Simulation summary

We ran r²SCAN on delafossite CuGaO$_{2}$ (space group R$\bar{3}$m) and found that its ΔH$_{f}$ is -1.54 eV/atom. When tetragonal Zr$_{4}$CuZn (space group P4/mmm) is calculated with MACE-MPA-0 (machine-learned potential), the ΔH$_{f}$ is -0.17 eV/atom. We ran r²SCAN on tetragonal Mg$_{2}$HgO$_{3}$ (space group I4/mmm) and found that its ΔH$_{f}$ is -1.89 eV/atom. We ran N12 on Pd4ZnCuAl2 (space group Cmmm) and found that its ΔH$_{f}$ is -0.67 eV/atom.